Calculated properties

| crystal | space group | system | method | remark | quadrupole coupling eQVzz/h of ¹⁷O [MHz] | net spin on the atom (in its Voronoi cell) [electrons] |
|---|---|---|---|---|---|---|
| monoclinic IGZO | P2/m | Se_O center, Ga and Zn ordered in rows, charge +1, spin 1/2, on the O site with 2 Ga and 2 Zn at a mean 2.03 Å, about Cs symmetry, nucleus: O with 1 Zn at 1.94 Å and 3 In at 2.17 to 2.18 Å, 2.96 Å from the atom with the most spin | r2SCAN on HSE06 geometries | this charge is never the stable one | -1.20 | 0.078 |